Within r2SCAN+rVV10, the band of the bend of OH bonded to La and Si (mixed with the bend of OH bonded to Si; Si-O stretch of OH bonded to Si; one mode per cell) at the reacting site before the step La-O-H* + HfCl4 → La-O-HfCl3* + HCl (earlier: LaCp3 binds at O-H and loses Cp as CpH, then H2O replaces the grafted group's Cp with OH, releasing CpH (twice)) on α-cristobalite SiO2(101) with 4.9 single silanols per nm² (1.6 nm² cell) (remark: other bonds also changed, which the equation doesn't show) is found to have a band composition (share of the assigned motion) of 29 %.
The band of the rock of CH3 bonded to Ga (mixed with the Ga-O stretch of OH bonded to Ga; the lower in wavenumber of 2 such; 2 modes per cell) at the reacting site before the step O-GaMe2* + H2O → O-GaMe(OH)* + CH4 (earlier: GaMe3 binds at O-H and loses Me as CH4) on amorphous InGaZnO4 with 6.9 OH per nm² (1.2 nm² cell) was studied in r2SCAN+rVV10 (remark: one small patch, and a learned potential made the glass), where its band composition (share of the assigned motion) equals 74 %.
Within r2SCAN+rVV10, the band of the bend of OH bonded to Si (mixed with the Si-O stretch of OH bonded to Si; motion of the slab's own bonds; one mode per cell) at the reacting site after the step O-H* + Hf(NMe2)4 → O-Hf(NMe2)3* + HNMe2 on Si0.5Ge0.5(100), with OH on each dimer's Si and H on its Ge, on alternate sides of the row (1.2 nm² surface cell) (remark: one random arrangement of the alloy; the product may have lower forms) is found to have a band composition (share of the assigned motion) of 40 %.
The band of the wag of GeH2 bonded to Ge (mixed with the wag of H bonded to Ge and Si; the higher in wavenumber of 2 such; one mode per cell) at the reacting site after the step Ge2H6(g) → Ge2H5* + H* (at the two atoms of one dimer (bare Ge and bare Ge)) on clean 2×1-reconstructed Si(001) surface (2.4 nm² surface cell) was studied in r2SCAN+rVV10 (remark: the product may have lower forms), where its band composition (share of the assigned motion) equals 38 %.